Crystal; Symmetry; System; Functional; Remark; Result
YMn₂PN; #63; Y-site Lu, 1 of 6 replaced; PBEsol; -; "near-Fermi-level density of states (DOS, window half-width ≈ 0.4 eV) 0.774 states/eV per atom; spin polarization around the Fermi energy -14.31 %; total spin magnetic moment of the cell 5.917 μ_B; largest single-site spin moment (m_max) 0.627 μ_B"
LaIr₂Ga₂; #139; -; HSE06; -; near-Fermi-level density of states (DOS, window half-width ≈ 0.4 eV) 0.367 states/eV per atom
YRh₂Ga₂; #67; Ga-site In (4-fold site), 1 of 12 replaced; HSE06; -; near-Fermi-level density of states (DOS, window half-width ≈ 0.4 eV) 0.385 states/eV per atom
Mg₂GaGe; #11; neutral Ga interstitial, 32-atom simulation cell; PBEsol; -; near-Fermi-level density of states (DOS, window half-width ≈ 0.4 eV) 0.306 states/eV per atom
SrCa₂YPd; #10; -; PBEsol; -; near-Fermi-level density of states (DOS, window half-width ≈ 0.4 eV) 0.875 states/eV per atom
Y₂FeC₄; #72; neutral Fe antisite on the Y site, 28-atom simulation cell; BEEF-vdW; -; "near-Fermi-level density of states (DOS, window half-width ≈ 0.4 eV) 0.306 states/eV per atom; spin polarization around the Fermi energy -17.90 %; total spin magnetic moment of the cell 3.07 μ_B; largest single-site spin moment (m_max) 2.468 μ_B"
Ba₄Mg₃; #139; Ba-site La (4-fold site), 1 of 20 replaced; r2SCAN; -; near-Fermi-level density of states (DOS, window half-width ≈ 0.4 eV) 0.990 states/eV per atom
HfPdTe₄; #164; Te-site P (next to 3 Pd), 1 of 16 replaced; rVV10; -; near-Fermi-level density of states (DOS, window half-width ≈ 0.4 eV) 0.389 states/eV per atom
CuGa₂Te₄; #111; -; r2SCAN; -; near-Fermi-level density of states (DOS, window half-width ≈ 0.4 eV) 0.434 states/eV per atom
ScIr₂In; #123; -; HSEsol; -; near-Fermi-level density of states (DOS, window half-width ≈ 0.4 eV) 0.143 states/eV per atom
Heusler FeCo2Ge; Fm-3m; Si substituting for Ge, 1 in 8; r2SCAN; -; "near-Fermi-level density of states (DOS, window half-width ≈ 0.4 eV) 0.250 states/eV per atom; spin polarization around the Fermi energy 18.44 %; total spin magnetic moment of the cell 48 μ_B; largest single-site spin moment (m_max) 3.155 μ_B"
Ca₂Au₂PSb; #156; neutral P vacancy, 24-atom simulation cell; SCAN+rVV10; doubtful; near-Fermi-level density of states (DOS, window half-width ≈ 0.4 eV) 0.170 states/eV per atom